DFT results

crystal  symmetry  case  theory  remark  result
BN  #216  C substitutional on B paired with a Mg substitutional on B (C_B–Mg_B), charge -2, C1 symmetry, local vibrational mode: the only one  PBEsol at r²SCAN's lattice  may lie within the host's longitudinal optical band  harmonic wavenumber 1344 1/cm
H-capped (001) face of silicon with 2×1 periodicity  -  band of the bend of GeH bonded to B, Ge and two Si (mixed with the Ge-B stretch of BH2 bonded to two Ge; 2 modes per cell) at the reacting site after the step BH3(g) + H* → BH2* + H2(g) (at a surface Ge atom next to Ge), A_cell = 2.4 nm²  r²SCAN+rVV10  the product may have lower forms  intensity-weighted band center in the harmonic approximation 547 1/cm; harmonic frequency of the deuterated isotopologue (D replacing H) 394 1/cm
InGaZnO4 (amorphous, surface OH: 6.9 nm⁻²)  -  band of the bend of OH bonded to Ga and Mo (mixed with the Mo-Cl stretch of Cl bonded to Mo; the lower in wavenumber of 2 such; one mode per cell) at the reacting site after the step O-H* + MoO2Cl2 → O-MoO2Cl* + HCl, A_cell = 1.2 nm²  r²SCAN+rVV10  such values missed their lab check in r2SCAN+rVV10; one small patch, and a learned potential made the glass; the product may have lower forms; less sure, as it couples to atoms that were held  harmonic wavenumber 407 1/cm
β-Si3N4(0001) with 6.0 NH2 and 6.0 NH per nm²  -  band of the rock of NH2 bonded to Si (mixed with the antisymmetric Si-N stretch of NH bonded to two Si; 4 modes per cell) at the reacting site before the step N-H* + HfCl4 → N-HfCl3* + HCl, 1.5 nm² cell  rev-vdW-DF2  such values missed their lab check in r2SCAN+rVV10; less sure, as it couples to atoms that were held  intensity-weighted band center in the harmonic approximation 876 1/cm
hydroxylated (-111) surface of monoclinic HfO2 with 2.3 terminal OH/nm² and 2.3 bridging OH/nm²  -  band of the bend of OH bonded to two Hf (the lower in wavenumber of 2 such; 2 modes per cell) at the reacting site before the step O-H* + SiH3(NSi2H6) → O-SiH3* + disilazane, A_cell = 1.3 nm²  r²SCAN+rVV10  such values missed their lab check in r2SCAN+rVV10  intensity-weighted band center in the harmonic approximation 936 1/cm; harmonic frequency of the deuterated isotopologue (D replacing H) 679 1/cm
α-cristobalite SiO2(101) with 4.9 single silanols per nm²  -  band of the rock of CH3 bonded to two Al (mixed with the Si-O stretch of OH bonded to Al and Si; the higher in wavenumber of 2 such; one mode per cell) at the reacting site after the step O-SiMe3* + Al2Me6 → O-Al2Me5* + SiMe4 (earlier: SiMe3(NMe2) binds at O-H and loses NMe2 as HNMe2), 1.6 nm² cell  PBEsol  such values missed their lab check in r2SCAN+rVV10; the product may have lower forms  harmonic wavenumber 825 1/cm
germanium (001) (clean, 2x1 reconstruction)  -  band of the antisymmetric B-H stretch of BH2 bonded to two Ge (one mode per cell) at the reacting site after the step BH3(g) → BH2* + H* (at the two atoms of one dimer (bare Ge and bare Ge)), A_cell = 2.6 nm²  rev-vdW-DF2  other bonds also changed, which the equation doesn't show; the product may have lower forms  harmonic wavenumber 2513 1/cm
clean Ru(0001)  -  band of the scissor of NH2 bonded to two Ru (one mode per cell) at the reacting site before the step NH2* → NH* + H* (earlier: NH2 is adsorbed alone), A_cell = 1.0 nm²  r²SCAN+rVV10  such values missed their lab check in r2SCAN+rVV10  harmonic wavenumber 1548 1/cm; harmonic frequency of the deuterated isotopologue (D replacing H) 1139 1/cm
wurtzite GaN  #186  Si substitutional on Ga paired with the Ga vacancy (Si_Ga–V_Ga), charge -2, C1 symmetry, local vibrational mode: the 3rd highest of 6 found about its light atoms, mainly a stretch of N-Si  PBEsol at r²SCAN's lattice  the defect has a further local mode, which wasn't calculated; may lie within the host's longitudinal optical band  harmonic wavenumber 736 1/cm
bare W(110)  -  band of the bend of CH bonded to two C and W (the 6th highest in wavenumber of 7 such; one mode per cell) at the reacting site after the step aniline → NHPh* + H* (aniline dissociates at a bond to H), 1.1 nm² cell  rev-vdW-DF2  such values missed their lab check in r2SCAN+rVV10; the product may have lower forms  harmonic wavenumber 761 1/cm
hydroxylated (0001) surface of α-Al2O3 at a bridging OH coverage of 15.3 nm⁻²  -  band of the bend of OH bonded to two Al and Ru (the 3rd highest in wavenumber of 3 such; 2 modes per cell) at the reacting site after the step O-H* + Ru(EtCp)2 → O-Ru(EtCp)* + EtCpH, A_cell = 1.4 nm²  PBEsol  such values missed their lab check in r2SCAN+rVV10; the product may have lower forms  intensity-weighted band center in the harmonic approximation 851 1/cm
cubic AsB  #216  C substitutional on As paired with a H interstitial defect (C_As–H_i), charge -1, C3v symmetry, local vibrational mode: the highest of 7 found about its light atoms, mainly a stretch of B-H  HSE06 at r²SCAN's lattice  further local modes may be missing; rough, as the stretch pulls hard on its neighbours  harmonic wavenumber for a supercell of 64 lattice sites with single-k-point sampling 2168 1/cm
CuAu-I ordered As2GaIn  -  Sn substitutional on In paired with a H interstitial defect (Sn_In–H_i), In and Ga in alternate (001) planes (the real alloy is mostly random), charge 0, Cs symmetry, local vibrational mode: the 3rd highest of 3, a bend or wag of H across its bond to Sn  r2SCAN  -  harmonic wavenumber 657 1/cm; harmonic wavenumber for a supercell of 64 lattice sites with single-k-point sampling 674 1/cm; ω_harm (defect H → D) 469 1/cm
bixbyite In2O3  -  F interstitial defect (F_i), charge 0, C1 symmetry, local vibrational mode: the 2nd highest of 2, in a phonon gap  r2SCAN  its lab check passed, but had no case like this  harmonic wavenumber 276 1/cm
cubic AsGa  -  Be substitutional on Ga paired with a S substitutional on As (Be_Ga–S_As), charge 0, C3v symmetry, local vibrational mode: the highest of 2, 2-fold degenerate  RPBE at r²SCAN's lattice  -  harmonic wavenumber for a supercell of 64 lattice sites with single-k-point sampling 500 1/cm
bare Mo(110)  -  band of the rock of CH3 bonded to C (mixed with the bend of CH bonded to two C and three Mo; bend of CH bonded to two C, Mo and Pt; one mode per cell) at the reacting site after the step Pt(MeCp)Me3 → Pt(MeCp)Me2* + Me*, 1.1 nm² cell  rev-vdW-DF2  such values missed their lab check in r2SCAN+rVV10; other bonds also changed, which the equation doesn't show; the product may have lower forms  harmonic wavenumber 995 1/cm
bare Ir(111)  -  band of the torsion of CH3 bonded to N (mixed with the skeletal bend at Ti bonded to three Ir and three N; 5 modes per cell) at the reacting site after the step Ti(NMe2)4 → Ti(NMe2)3* + NMe2*, 1.0 nm² cell  PBEsol  such values missed their lab check in r2SCAN+rVV10; the product may have lower forms  intensity-weighted band center in the harmonic approximation 320 1/cm
diamond (C)  -  substitutional As impurity paired with a native C interstitial (As_C–C_i), charge +2, C1 but nearly Cs symmetry, local vibrational mode: the 2nd highest of 3 found about its light atoms  RPBE at r²SCAN's lattice  -  harmonic wavenumber 1633 1/cm
2H-Se2W  -  O substitutional on Se paired with the Se vacancy (O_Se–V_Se), 2H polytype, at the measured lattice, charge -1, Cs but nearly C3v symmetry, local vibrational mode: the 2nd highest of 3  PBEsol  -  harmonic wavenumber 485 1/cm
4H-CSi  #186  S substitutional on Si (S_Si), 4H polytype, charge 0, Cs symmetry, local vibrational mode: the highest of 4 found about its light atoms, mostly of atoms other than the defect's S, in a phonon gap  r2SCAN  its lab check passed, but had no case like this  harmonic wavenumber 720 1/cm; harmonic vibrational wavenumber after ³²S → ³⁴S isotopic substitution at the S atom of the defect 719 1/cm
2H-MoS2  P63/mmc  Se on S's site next to interstitial H, 2H polytype, at the measured lattice, charge +1, C3v symmetry, local vibrational mode: the 2nd highest of 2, a bend or wag of H across its bond to S, 2-fold degenerate  PBEsol  -  harmonic wavenumber 514 1/cm
zincblende ZnS(110) surface with one H2S adsorbed per surface Zn atom and 1/3 of the molecules dissociated to SH + H  -  band of the wag of SH2 bonded to Zn (the highest in wavenumber of 3 such; one mode per cell) at the reacting site after the step S-H* + MoO2Cl2 → S-MoO2Cl* + HCl, A_cell = 1.2 nm²  PBEsol  the product may have lower forms  harmonic wavenumber 650 1/cm